First-principles data

## rhombohedral GaTlPAs (R3m, No. 160), constrained to the InGaPAs lattice
LDA results
theoretical bandgap: 0.00 eV

## CuAu-ordered Ga2PAs
PBEsol results
minimum optical phonon frequency ω_min at the Γ point (imaginary modes negative): 85.25 cm-1

## tetragonal Al5HgCu3Mn3 (P4mm, No. 99)
MACE-MPA-0 (machine-learned potential) results
bulk modulus K: 104 GPa

## SiS2-type BeBr2, -3.6% strain applied along the [001] axis
PBE+D3(BJ) results
static dielectric constant ε_0: 4.1